Simulation summary

r2SCAN run on interstitial O at the Si-terminated NiSi2(111) ∥ Ta-terminated WC-prototype TaN(0001) coincidence interface, most stable interstitial site, solute density one per 0.88 nm², cells matched 7:12 at the surfaces, in-plane twist 10.9°, TaN strains -1% and -1% (remark: not checked against measurements; an idealized interface, with no sites tried inside the TaN) finished: energy change on segregation from an interstitial site in bulk NiSi2 (negative if energetically favourable) = -1.94 eV
HSE06 run on N vacancy in a stack of orthorhombic Hf0.5Zr0.5O2 between TiN(111) electrodes, in the electrode, 1.2 Å from interface 1, coordinated by 6 Ti, 6.3×10¹³ cm⁻² (remark: one site in one model; the oxide holds a little charge at the Fermi level; run without spin; only its sign was checked against measurements) finished: change in the barrier to electrons at the gate electrode (positive when the effective work function goes up) = 0.01 eV
r2SCAN run on gallium oxide in C2/m, β-Ga2O3 type, a > c > b, monoclinic angle 104°, pure shear stress on the (100) plane in the [011] direction finished: shear stress based on instantaneous area at a shear strain γ of 1.4% = 1.25 GPa, shear stress based on instantaneous area at a shear strain γ of 3.5% = 3.10 GPa, shear stress based on instantaneous area at a shear strain γ of 7% = 6.17 GPa, shear stress based on instantaneous area at a shear strain γ of 10.5% = 9.28 GPa, shear stress based on instantaneous area at a shear strain γ of 14% = 12.3 GPa, shear stress based on instantaneous area at a shear strain γ of 17.5% = 15.1 GPa
HSE06 ΔSCF on r2SCAN+rVV10 geometries run on Si(111), with one H on each top Si atom, Mo atom (in ClMoO2; bonded to 2 O and Cl, and to Si of the surface) of the adsorbed product of the step Si-H* + MoO2Cl2 → Si-MoO2Cl* + HCl, coverage 0.87 per nm² (remark: its lab check passed, but had no case like this; its calibration, in a metal, may not carry over; the product may have lower forms; less sure, as electrons probably drifted into a level that the hole pulls down; less sure for a transition metal in a compound) finished: BE(Mo 3d5/2) relative to E_vac of the surface prior to adsorption (single-line experimental calibration) = 236.15 eV